| compound | symmetry | case | theory | remark | result |
|---|---|---|---|---|---|
| C4H9N5 | No. 15 | -1.5% biaxial strain in the (001) plane, other dimensions held | rVV10 | - | strain energy 0.598 meV/atom; half-trace of the in-plane stress tensor (compression negative) -0.782 GPa |
| magnesium tin oxide Mg6SnO8 | No. 225 | -1.5% biaxial strain in the (001) plane | rigid-ion Morse (force field) | - | strain energy 3.590 meV/atom; half-trace of the in-plane stress tensor (compression negative) -3.739 GPa |
| Hg2CdS2Se | No. 160 | -2.25% biaxial strain in the (0001) plane, other dimensions held | r2SCAN | - | strain energy 11.78 meV/atom; half-trace of the in-plane stress tensor (compression negative) -3.101 GPa |
| AgCd intermetallic | No. 221 | +2.25% biaxial strain in the (001) plane | PET-OMat-S (machine-learned potential) | - | strain energy 1.209 meV/atom; half-trace of the in-plane stress tensor (compression negative) 0.501 GPa |
| Ca2AsI | P3m1 | +1.12% shear strain between [0001] and [1-100] | PET-MAD-S 1.6 (machine-learned potential) | - | strain energy -0.105 meV/atom; shear stress component -0.059 GPa |
| CdZn4O5 | Immm | +1.5% uniaxial strain along [010] | PBEsol | - | strain energy 0.905 meV/atom; stress along the uniaxial loading direction (positive for tension) 1.913 GPa |
| W2RuCo5 intermetallic | No. 38 | +1.5% uniaxial strain along [010] | PET-OMat-S (machine-learned potential) | - | strain energy 2.919 meV/atom; stress along the uniaxial loading direction (positive for tension) 5.161 GPa |
| B20 CoSi | - | +2% uniaxial strain along [111], other dimensions held | HSE06 | - | strain energy 4.874 meV/atom; stress along the uniaxial loading direction (positive for tension) 7.511 GPa |
| ZrHfSeO5 | No. 6 | -1.5% uniaxial strain along [010], other dimensions held | rev-vdW-DF2 | - | strain energy 3.118 meV/atom; stress along the uniaxial loading direction (positive for tension) -4.625 GPa |
| aluminum bismuth sulfide AlBiS | No. 36 | -1% biaxial strain in the (001) plane | vdW-DF | doubtful | strain energy 1.375 meV/atom |
| MnPb4Se2Te3 | No. 107 | +2.4% biaxial strain in the (001) plane | MACE-MPA-0 (machine-learned potential) | not the ground state | strain energy 10.36 meV/atom; half-trace of the in-plane stress tensor (compression negative) 2.078 GPa |
| KCNS | Pbcm | +2% uniaxial strain along [100] | PET-OMAD-S (machine-learned potential) | - | strain energy 0.461 meV/atom; stress along the uniaxial loading direction (positive for tension) 0.356 GPa |
| sodium mercury phosphide Na4HgP2 | No. 166 | +1.5% uniaxial strain along [0001] | PET-OMat-S+D3(BJ) (machine-learned potential) | - | strain energy 1.207 meV/atom; stress along the uniaxial loading direction (positive for tension) 1.010 GPa |
| hafnium zirconium oxide Hf3ZrO8 | No. 38 | +1% biaxial strain in the (001) plane | TM | - | strain energy 3.732 meV/atom; half-trace of the in-plane stress tensor (compression negative) 5.733 GPa |
| TiRh7 intermetallic | No. 225 | -1% biaxial strain in the (110) plane | HSE06 | - | strain energy 4.762 meV/atom; half-trace of the in-plane stress tensor (compression negative) -5.748 GPa |
| Fe7Pt intermetallic | No. 65 | +2% biaxial strain in the (010) plane, other dimensions held | PET-OMat-S (machine-learned potential) | - | strain energy 12.07 meV/atom; half-trace of the in-plane stress tensor (compression negative) 7.483 GPa |
| calcium copper oxide Ca3Cu2O5 | No. 71 | +0.5% biaxial strain in the (010) plane | PET-MAD-S 1.6 (machine-learned potential) | - | strain energy 0.451 meV/atom; half-trace of the in-plane stress tensor (compression negative) 1.149 GPa |
| Mg3Be2Se2Te3 | No. 160 | +2% biaxial strain in the (0001) plane, other dimensions held | PET-OMat-S (machine-learned potential) | - | strain energy 6.122 meV/atom; half-trace of the in-plane stress tensor (compression negative) 1.734 GPa |
| alpha-PbO2 | Pbcn | +1.6% uniaxial strain along [001] | PBEsol | - | strain energy 1.137 meV/atom; stress along the uniaxial loading direction (positive for tension) 1.849 GPa |
| CoNi4Si10 | C2/m | -3% uniaxial strain along [001] | PET-OMat-S (machine-learned potential) | - | strain energy 6.119 meV/atom; stress along the uniaxial loading direction (positive for tension) -5.116 GPa |
| Mn5Ga2Ge | I-4m2 | +2% biaxial strain in the (001) plane, other dimensions held | MACE-MPA-0 (machine-learned potential) | not the ground state | strain energy 8.139 meV/atom; half-trace of the in-plane stress tensor (compression negative) 4.762 GPa |
| Ge7Si | No. 8 | +1.5% uniaxial strain along [100] | Tersoff (force field) | - | strain energy 2.325 meV/atom; stress along the uniaxial loading direction (positive for tension) 2.243 GPa |
| Pt7Pd intermetallic | No. 225 | +2.25% biaxial strain in the (001) plane | PET-MAD-S 1.6 (machine-learned potential) | - | strain energy 4.062 meV/atom; half-trace of the in-plane stress tensor (compression negative) 1.854 GPa |
| hexagonal diamond Si | P63/mmc | +1.5% shear strain between [11-20] and [0001] | LDA | - | strain energy 0.673 meV/atom; shear stress component 0.734 GPa |
| lead tin selenide Pb7SnSe8 | No. 225 | +0.5% biaxial strain in the (001) plane | GFN1-xTB (tight binding) | - | strain energy 1.101 meV/atom; half-trace of the in-plane stress tensor (compression negative) 1.390 GPa |
| indium nitride InN | No. 136 | -1.5% biaxial strain in the (001) plane, other dimensions held | r2SCAN | - | strain energy 6.682 meV/atom; half-trace of the in-plane stress tensor (compression negative) -4.157 GPa |
| β-Sn | I41/amd | +2.4% uniaxial strain along [001], other dimensions held | SG4 | doubtful | strain energy 4.078 meV/atom |
| corundum-type In2O3 | No. 167 | -4.5% uniaxial strain along [1-100], other dimensions held | PBEsol | - | strain energy 25.14 meV/atom; stress along the uniaxial loading direction (positive for tension) -13.94 GPa |
| La2Pd4GaAl3 | P-4m2 | -3.6% uniaxial strain along [001], other dimensions held | PET-OMAD-S (machine-learned potential) | doubtful: it relaxed to a cell whose proportions differ from the given one's by over 8% | strain energy 9.203 meV/atom; stress along the uniaxial loading direction (positive for tension) -4.506 GPa |
| Al2Ga3P4Sb | No. 44 | +4.5% biaxial strain in the (001) plane, other dimensions held | PBEsol | - | strain energy 42.80 meV/atom; half-trace of the in-plane stress tensor (compression negative) 6.461 GPa |
| CoIn6 | P4/mmm | +2% uniaxial strain along [100], other dimensions held | PET-OMat-S (machine-learned potential) | - | strain energy 1.892 meV/atom; stress along the uniaxial loading direction (positive for tension) 1.264 GPa |
| c-TiS2 | - | -2% biaxial strain in the (110) plane | PET-OMAD-S+D3(BJ) (machine-learned potential) | - | strain energy 5.492 meV/atom; half-trace of the in-plane stress tensor (compression negative) -2.618 GPa |